Relaxed structures from a DFT study of CO adsorbed on Al/Ni-terminated NiAl(110) precovered with 4.3 Al(CH3) per nm²

They can include metastable forms and reference structures, such as a clean host or a free molecule. Learned potentials proposed many of the starting structures, and made any amorphous part.

A slab (Al36C5H12Ni32O), relaxed in rev-vdW-DF2 with the first 32 atoms held:
86
Lattice="9.9787 0 0 -3.3262 9.408 0 0 0 22.5" pbc="T T F"
Ni 0 0 6
Al 2.495 0 6
Ni 4.989 0 6
Al 7.484 0 6
Al -0.832 2.352 6
Ni 1.663 2.352 6
Al 4.158 2.352 6
Ni 6.652 2.352 6
Ni -1.663 4.704 6
Al 0.832 4.704 6
Ni 3.326 4.704 6
Al 5.821 4.704 6
Al -2.495 7.056 6
Ni 0 7.056 6
Al 2.495 7.056 6
Ni 4.989 7.056 6
Al 0.832 1.176 8.037
Ni 3.326 1.176 8.037
Al 5.821 1.176 8.037
Ni 8.316 1.176 8.037
Ni 0 3.528 8.037
Al 2.495 3.528 8.037
Ni 4.989 3.528 8.037
Al 7.484 3.528 8.037
Al -0.832 5.88 8.037
Ni 1.663 5.88 8.037
Al 4.158 5.88 8.037
Ni 6.653 5.88 8.037
Ni -1.663 8.232 8.037
Al 0.832 8.232 8.037
Ni 3.326 8.232 8.037
Al 5.821 8.232 8.037
Al 7.477 0.008 10.042
Ni 6.672 2.378 10.038
Ni 3.337 4.703 10.041
Ni -0.018 7.029 10.038
Al 2.485 7.06 10.042
Ni -3.322 9.398 10.041
Al 2.514 0.002 10.074
Ni 4.971 0.013 10.113
Ni 1.687 2.335 10.107
Al 4.163 2.333 10.074
Al -0.797 2.364 10.073
Ni -1.662 4.704 10.054
Al 0.831 4.668 10.073
Al 5.835 4.736 10.062
Al 7.458 7.032 10.062
Ni 4.984 7.06 10.069
Ni 8.333 1.175 12.012
Ni 5.03 3.555 11.982
Ni 1.67 5.864 12.013
Ni -1.675 8.185 11.982
Ni 3.289 8.258 11.967
Al 0.871 1.094 12.115
Al 2.585 3.519 12.115
Al 7.517 3.534 12.085
Al -0.826 5.846 12.085
Al 4.091 5.92 12.143
Al 5.761 8.281 12.143
Ni 3.404 1.121 12.226
Al 5.9 1.211 12.152
Ni 6.596 5.92 12.237
Al 0.825 8.146 12.152
Ni 0.102 3.456 12.259
C 3.353 1.158 13.989
Al 9.055 2.2 14.001
Al 5.763 4.561 13.989
Al 0.943 4.84 14.001
Al -2.378 7.159 13.989
O 3.309 1.19 15.149
C 8.938 1.922 15.942
C 5.524 4.325 15.925
C 1.17 5.04 15.942
C -2.227 7.459 15.925
H 5.046 3.357 16.142
H -1.533 8.288 16.135
H 8.195 1.145 16.178
H 1.574 6.035 16.186
H -0.065 1.596 16.339
H 1.876 4.282 16.319
H 4.879 5.122 16.33
H -1.859 6.564 16.45
H 6.77 7.718 16.354
H 8.652 2.841 16.476
H 6.482 4.364 16.466
H 0.223 4.911 16.487

A slab (Al36C5H12Ni32O), relaxed in rev-vdW-DF2 with the first 32 atoms held:
86
Lattice="9.9787 0 0 -3.3262 9.408 0 0 0 22.5" pbc="T T F"
Ni 0 0 6
Al 2.495 0 6
Ni 4.989 0 6
Al 7.484 0 6
Al -0.832 2.352 6
Ni 1.663 2.352 6
Al 4.158 2.352 6
Ni 6.652 2.352 6
Ni -1.663 4.704 6
Al 0.832 4.704 6
Ni 3.326 4.704 6
Al 5.821 4.704 6
Al -2.495 7.056 6
Ni 0 7.056 6
Al 2.495 7.056 6
Ni 4.989 7.056 6
Al 0.832 1.176 8.037
Ni 3.326 1.176 8.037
Al 5.821 1.176 8.037
Ni 8.316 1.176 8.037
Ni 0 3.528 8.037
Al 2.495 3.528 8.037
Ni 4.989 3.528 8.037
Al 7.484 3.528 8.037
Al -0.832 5.88 8.037
Ni 1.663 5.88 8.037
Al 4.158 5.88 8.037
Ni 6.653 5.88 8.037
Ni -1.663 8.232 8.037
Al 0.832 8.232 8.037
Ni 3.326 8.232 8.037
Al 5.821 8.232 8.037
Ni 1.65 2.384 10.043
Ni -1.645 4.715 10.045
Al 5.835 4.694 10.042
Ni 4.972 7.045 10.045
Al 7.47 7.066 10.042
Ni 1.677 9.376 10.043
Ni -0.007 0.022 10.098
Al 2.5 0.038 10.077
Al 7.505 0.007 10.076
Al 4.152 2.314 10.077
Ni 6.66 2.33 10.098
Al 9.126 2.345 10.076
Al 0.846 4.747 10.065
Ni 3.341 4.679 10.058
Al 2.48 7.013 10.065
Ni -0.015 7.081 10.058
Ni 5.047 3.485 12.015
Ni -0.029 3.603 11.986
Ni 6.653 5.88 11.972
Ni 3.356 8.157 11.986
Ni -1.721 8.275 12.015
Al 5.831 1.095 12.11
Al 0.821 1.257 12.11
Al 2.5 3.527 12.075
Al 4.215 5.802 12.146
Al -0.889 5.958 12.146
Al 0.826 8.233 12.075
Ni 8.316 1.176 12.229
Al 7.482 3.573 12.16
Al 5.823 8.187 12.16
Ni 3.326 1.176 12.295
Ni 1.663 5.88 12.25
C 8.316 1.176 13.992
Al 4.254 2.538 14.009
Al 0.765 4.559 13.994
Al 2.561 7.201 13.994
Al -0.928 9.222 14.009
O 8.316 1.176 15.153
C 0.576 4.295 15.931
C 2.75 7.466 15.931
C 4.447 2.747 15.953
C -1.122 9.014 15.952
H 0.119 3.317 16.148
H 3.207 8.444 16.148
H 4.749 3.776 16.202
H -1.422 7.984 16.202
H 1.418 0.281 16.328
H 5.231 2.069 16.329
H 1.546 4.35 16.45
H -0.077 5.073 16.361
H 3.401 6.688 16.362
H 1.779 7.413 16.449
H 3.515 2.517 16.491
H -0.191 9.246 16.492

A slab (Al36C5H12Ni32O), relaxed in rev-vdW-DF2 with the first 32 atoms held:
86
Lattice="9.9787 0 0 -3.3262 9.408 0 0 0 22.5" pbc="T T F"
Ni 0 0 6
Al 2.495 0 6
Ni 4.989 0 6
Al 7.484 0 6
Al -0.832 2.352 6
Ni 1.663 2.352 6
Al 4.158 2.352 6
Ni 6.652 2.352 6
Ni -1.663 4.704 6
Al 0.832 4.704 6
Ni 3.326 4.704 6
Al 5.821 4.704 6
Al -2.495 7.056 6
Ni 0 7.056 6
Al 2.495 7.056 6
Ni 4.989 7.056 6
Al 0.832 1.176 8.037
Ni 3.326 1.176 8.037
Al 5.821 1.176 8.037
Ni 8.316 1.176 8.037
Ni 0 3.528 8.037
Al 2.495 3.528 8.037
Ni 4.989 3.528 8.037
Al 7.484 3.528 8.037
Al -0.832 5.88 8.037
Ni 1.663 5.88 8.037
Al 4.158 5.88 8.037
Ni 6.653 5.88 8.037
Ni -1.663 8.232 8.037
Al 0.832 8.232 8.037
Ni 3.326 8.232 8.037
Al 5.821 8.232 8.037
Ni -1.657 4.721 10.046
Ni 5.003 7.068 10.046
Al 7.468 0.01 10.051
Ni 9.964 0.013 10.067
Ni 1.66 2.33 10.05
Al 4.166 2.364 10.077
Ni 6.638 2.367 10.107
Al 9.136 2.363 10.062
Al 0.846 4.692 10.051
Ni 3.345 4.695 10.107
Al 5.812 4.691 10.073
Ni 0.017 7.046 10.067
Al 2.509 7.05 10.061
Al -2.475 7.085 10.061
Al -0.856 9.373 10.063
Ni 1.644 9.398 10.05
Ni 3.285 1.117 11.99
Ni 6.662 5.894 11.98
Al 0.753 1.215 12.142
Al 5.743 1.175 12.111
Ni 8.244 1.198 12.052
Ni 0.02 3.549 12.06
Al 2.519 3.454 12.111
Ni 1.708 5.82 12.051
Al -0.825 5.888 12.087
Al 0.894 8.171 12.142
Al 5.827 8.241 12.086
Ni 3.339 8.258 12.059
Ni 5.018 3.569 12.236
Al 7.536 3.56 12.162
Al 4.17 5.94 12.162
Ni -1.647 8.254 12.245
Al 7.5 0 13.963
Al 2.584 0.125 14.004
C 4.996 3.538 13.998
Al 0.827 4.72 13.963
Al 7.396 6.933 13.986
O 4.986 3.523 15.159
C 7.452 0.037 15.924
C 2.775 0.397 15.94
C 0.881 4.689 15.924
C 7.208 6.671 15.926
H 6.562 5.804 16.136
H 3.425 1.261 16.15
H 8.376 0.472 16.336
H 6.607 0.654 16.272
H 1.762 4.126 16.271
H -0.017 4.21 16.343
H 0.951 5.708 16.336
H 4.004 8.434 16.342
H 1.796 0.583 16.412
H -1.793 6.491 16.4
H 6.761 7.555 16.407
H -0.112 8.919 16.425

A slab (Al36C5H12Ni32O), relaxed in rev-vdW-DF2 with the first 32 atoms held:
86
Lattice="9.9787 0 0 -3.3262 9.408 0 0 0 22.5" pbc="T T F"
Ni 0 0 6
Al 2.495 0 6
Ni 4.989 0 6
Al 7.484 0 6
Al -0.832 2.352 6
Ni 1.663 2.352 6
Al 4.158 2.352 6
Ni 6.652 2.352 6
Ni -1.663 4.704 6
Al 0.832 4.704 6
Ni 3.326 4.704 6
Al 5.821 4.704 6
Al -2.495 7.056 6
Ni 0 7.056 6
Al 2.495 7.056 6
Ni 4.989 7.056 6
Al 0.832 1.176 8.037
Ni 3.326 1.176 8.037
Al 5.821 1.176 8.037
Ni 8.316 1.176 8.037
Ni 0 3.528 8.037
Al 2.495 3.528 8.037
Ni 4.989 3.528 8.037
Al 7.484 3.528 8.037
Al -0.832 5.88 8.037
Ni 1.663 5.88 8.037
Al 4.158 5.88 8.037
Ni 6.653 5.88 8.037
Ni -1.663 8.232 8.037
Al 0.832 8.232 8.037
Ni 3.326 8.232 8.037
Al 5.821 8.232 8.037
Al 9.142 2.355 10.042
Al 5.832 4.697 10.02
Al 2.503 7.051 10.02
Ni -0.002 0.004 10.075
Al 2.489 0.004 10.104
Al 4.139 2.322 10.077
Ni 6.643 2.337 10.061
Ni 1.659 2.352 10.074
Ni -1.653 4.718 10.061
Al 0.841 4.711 10.072
Ni 3.325 4.7 10.065
Al -2.472 7.083 10.077
Ni 0.016 7.062 10.084
Ni 4.993 7.059 10.066
Ni 1.663 9.391 10.085
Al 4.155 9.397 10.072
Ni 8.331 1.214 12.041
Ni -0.031 3.5 12.039
Ni 5 3.52 11.995
Ni 6.663 5.873 11.995
Al 5.901 1.123 12.137
Al 0.866 1.152 12.091
Al 2.44 3.568 12.135
Al 7.436 3.562 12.137
Al -0.754 5.822 12.134
Al 4.274 5.798 12.124
Ni 1.781 5.99 12.104
Ni 3.262 8.085 12.105
Al 0.756 8.285 12.097
Al 5.766 8.27 12.138
Ni 3.415 1.25 12.282
Ni -1.703 8.124 12.283
C 2.497 7.054 13.526
Al -0.789 2.323 13.959
Al 4.339 2.553 14.014
Al 7.363 6.812 14.015
Al 2.424 0.05 14.082
O 2.477 7.067 14.715
C -0.833 2.359 15.92
C 4.607 2.891 15.928
C 7.162 6.426 15.928
C 2.384 0.087 16.055
H 5.412 3.628 16.07
H 6.774 5.406 16.065
H 9.163 1.341 16.339
H 0.028 2.913 16.327
H 8.228 2.854 16.275
H 2.444 1.113 16.445
H 3.696 3.302 16.39
H 6.451 7.12 16.404
H 4.879 1.973 16.471
H -1.856 6.503 16.461
H -0.082 8.933 16.456
H -1.857 9.035 16.455

A slab (Al36C4H12Ni32), relaxed in rev-vdW-DF2 with the first 32 atoms held:
84
Lattice="9.9787 0 0 -3.3262 9.408 0 0 0 22.5" pbc="T T F"
Ni 0 0 6
Al 2.495 0 6
Ni 4.989 0 6
Al 7.484 0 6
Al -0.832 2.352 6
Ni 1.663 2.352 6
Al 4.158 2.352 6
Ni 6.652 2.352 6
Ni -1.663 4.704 6
Al 0.832 4.704 6
Ni 3.326 4.704 6
Al 5.821 4.704 6
Al -2.495 7.056 6
Ni 0 7.056 6
Al 2.495 7.056 6
Ni 4.989 7.056 6
Al 0.832 1.176 8.037
Ni 3.326 1.176 8.037
Al 5.821 1.176 8.037
Ni 8.316 1.176 8.037
Ni 0 3.528 8.037
Al 2.495 3.528 8.037
Ni 4.989 3.528 8.037
Al 7.484 3.528 8.037
Al -0.832 5.88 8.037
Ni 1.663 5.88 8.037
Al 4.158 5.88 8.037
Ni 6.653 5.88 8.037
Ni -1.663 8.232 8.037
Al 0.832 8.232 8.037
Ni 3.326 8.232 8.037
Al 5.821 8.232 8.037
Al 7.477 0.006 10.045
Al 4.166 2.348 10.046
Ni 6.665 2.37 10.049
Ni -0.012 7.038 10.049
Al 2.487 7.06 10.046
Al -0.825 9.402 10.045
Ni 0 0 10.051
Ni 4.989 0 10.05
Al -0.808 2.368 10.075
Ni 1.667 2.35 10.072
Ni -1.663 4.704 10.057
Al 0.825 4.677 10.076
Ni 3.326 4.704 10.052
Al 5.828 4.731 10.076
Al 7.461 7.04 10.075
Ni 4.986 7.058 10.072
Ni 3.374 1.143 11.97
Ni 8.311 1.179 12.005
Ni 4.994 3.526 12.007
Ni 1.659 5.882 12.007
Ni -1.659 8.228 12.005
Ni 3.279 8.265 11.97
Al 0.898 1.115 12.145
Al 2.573 3.486 12.147
Al 7.496 3.543 12.083
Al -0.843 5.865 12.083
Al 4.079 5.922 12.147
Al 5.755 8.293 12.145
Al 5.841 1.204 12.185
Ni 0.076 3.473 12.248
Ni 6.576 5.935 12.248
Al 0.812 8.204 12.185
Al 9.023 2.218 13.991
Al 5.746 4.542 13.991
Al 0.907 4.866 13.991
Al -2.37 7.19 13.991
C 8.902 1.95 15.935
C 5.538 4.346 15.937
C 1.116 5.061 15.936
C -2.247 7.458 15.935
H 8.356 1.02 16.158
H 5.272 3.309 16.196
H 1.388 6.096 16.196
H -1.708 8.392 16.158
H 1.919 4.397 16.298
H 4.731 5.004 16.298
H -0.075 1.877 16.386
H 8.371 2.78 16.427
H -1.708 6.632 16.425
H 6.73 7.523 16.389
H 6.455 4.614 16.482
H 0.197 4.798 16.482
